Task: estimate the BEEF-vdW result for a neutral La vacancy (site 2 of 2) in La2AgIn3 (P3m1) (36-atom cell).
Answer: density of states within about 0.4 eV of the Fermi level 0.619 states/eV per atom

Task: estimate the HSE06 result for ZrPtAl (P-62c) (remark: doubtful: the average over energy may be far from the value at the Fermi level itself, and can even change the other way).
Answer: density of states within about 0.4 eV of the Fermi level 0.317 states/eV per atom

Task: estimate the r²SCAN+SOC result for an Ag-for-Cu substitution in Ba$_2$IrCu (R3m, no. 160) (1 in 7).
Answer: density of states within about 0.4 eV of the Fermi level 0.651 states/eV per atom

Task: estimate the HSE06 result for a neutral Hf vacancy in HfZr2Pd (P4/mmm) (32-atom cell).
Answer: density of states within about 0.4 eV of the Fermi level 0.778 states/eV per atom